crystal, space group, method, result
LaRh2GaSi, P4/nmm, DFT-r2SCAN, "abs. cross section per particle volume (small sphere in water, 400–700 nm) 17 μm²/μm³; abs. cross section per particle volume (small sphere in water, 700–1350 nm) 6.3 μm²/μm³"
Na6VF12, P-1, DFT-r2SCAN, convex hull distance ΔE_hull 56 meV per atom; cohesive energy per atom 3.92 eV/atom; ρ 2.72 g/cm³
Ca5ScAu6, Cmmm, DFT-r2SCAN, ΔEf -0.81 eV/atom
Li2MgPb, Fm-3m, DFT-r2SCAN, shear modulus G 21.4 GPa; Young's modulus 52.6 GPa; Poisson's coefficient ν 0.23; ρ 5.26 g/cm³; B 32.8 GPa; Ranganathan–Ostoja-Starzewski anisotropy index 5.6
CaLa2Mg5, I4/mmm, DFT-r2SCAN, Js 0.019 T; Fermi-level spin polarization 7 %
Sr3Pd2Bi3, Cmcm, r2SCAN+rVV10, absorptive part ε2 of the interband dielectric function averaged from 800 to 2500 nm 15
lanthanum aluminum germanide (LaAlGe), P6_3/mmc, DFT-r2SCAN, electronic DOS at the Fermi energy 0.25 per eV per atom
C15H10ClFO, P-1, r2SCAN+rVV10 shifted to the HSE06 gap, n(589 nm) at 23° from the b axis 1.59; index of refraction at 22° to the a-axis for a wavelength of 589 nm 1.95; refractive index at 589 nm at 38° to the c axis 2.48
Th5Sn4, P6_3/mcm, DFT-r2SCAN, density of states at the Fermi energy including spin-orbit interaction 0.66 per eV per atom
CsCoPuCl6, C2, r2SCAN+U, Js 0.075 T
CsI7Br12, P-1, r2SCAN+rVV10, V/N 41.6 Å3/atom
double perovskite Sr2CuIrO6, -, r2SCAN+U, V/N 12.3 Å3/atom